Calculated properties

r2SCAN run on Σ = 3 (55-4)_1/(-1-18)_2 asymmetrical [1-10] tilt boundary in b.c.c. molybdenum finished: nearest-neighbor Mo-Mo distance (shortest) = 2.49 angstrom
r2SCAN run on Σ5 (210)[001] symmetric tilt grain boundary in C11b MoSi2 finished: nearest-neighbor Mo-Mo distance (shortest) = 2.94 angstrom, nearest-neighbour Mo–Si spacing (minimum) = 2.45 angstrom, nearest-neighbor Si-Si distance (shortest) = 2.47 angstrom
r2SCAN run on the (21-34) twin boundary in WC-type MoP finished: nearest-neighbor Mo-Mo distance (shortest) = 2.90 angstrom, nearest-neighbour Mo–P spacing (minimum) = 2.32 angstrom, nearest-neighbor P-P distance (shortest) = 2.25 angstrom